First-principles data

BiFe12O19 in #63 was studied in r2SCAN+U, where its maximum local magnetic moment equals 3.93 Bohr magnetons, its magnetic polarization J equals 0.63 T and its E(lowest non-FM order) − E(FM) equals -210 meV per magnetic atom.
Mn3HTe2Br in #17 was studied in HSE06+D3, where its average volume per atom equals 23 A^3/atom.
Within r2SCAN+rVV10, ZrWTe4 in P312 is found to have a magnetic moment of 0.0 μ_B/atom.
TiRuS3 in #11 was studied in r2SCAN+rVV10, where its density equals 4.93 g cm⁻³, its energy relative to competing phases equals 19 meV/atom and its cohesive energy equals 5.32 eV/atom.
beta-diboron trioxide (gap: G0W0) was studied in the Bethe-Salpeter equation (on r2SCAN's bands), where its Bethe-Salpeter binding energy Eb of the first singlet exciton equals 1.327 eV, its energy difference ΔE between the first non-dark singlet state and the lowest singlet state equals 20 meV and its ΔEST equals 316.8 meV.
Ni3Pd13Te2 in #12 (double counting: fixed, bands: r2scan, kelvin: 600) was studied in r2SCAN+DMFT at 600 K with a fixed double counting, paramagnetic, where its paramagnetic DMFT band gap equals 0.0 eV, its largest screened local moment along one axis from paramagnetic DMFT equals 0.65 Bohr magnetons and its maximum instantaneous local moment along a single axis (DMFT) equals 1.06 Bohr magnetons.
Sr2CoGaAsO3 in #129 was studied in r2SCAN (remark: the magnetic order is undecided), where its maximum local magnetic moment equals 0.97 Bohr magnetons, its magnetic polarization J equals 0.00 T, its modulus of the electron spin polarization P(EF) equals 0.00 % and its E(lowest non-FM order) − E(FM) equals -2.7 meV per magnetic atom.
VCrH4 in P4/mmm (no spin) was studied in r2SCAN, where its ΔEf equals 0.0 eV/atom.
Within r2SCAN, Hf2VN4 in #62 is found to have a maximum local magnetic moment of 0.65 Bohr magnetons, a magnetic polarization J of 0.00 T and an E(lowest non-FM order) − E(FM) of -43 meV per magnetic atom.
SrB2O3(OH)2 in #13 was studied in r2SCAN+rVV10, where its elastic shear modulus equals 52 GPa and its Young's modulus equals 134 GPa.
Within r2SCANh, NiFeHTeO6 in P21 is found to have a calculated bandgap energy of 2.2 eV.
The (111) facet of InSn2As in #59 was studied in r2SCAN+rVV10, where its E_surf equals 0.7 J m-2.
BaCaAuAs2 in C2/m (no spin) was studied in r2SCAN, where its ΔEf equals -1.1 eV/atom.
Within r2SCAN, Sr10Ni5O19 in #12 is found to have an average volume per atom of 13 A^3/atom.
Within r2SCAN, the (11-2) surface of BaV3O8 in P21/m (remark: perhaps lowered by a distortion) is found to have an E_surf of 0.6 J m-2.
Y2FeRuC2 in #132 was studied in PBEsol, where its average volume per atom equals 15 A^3/atom.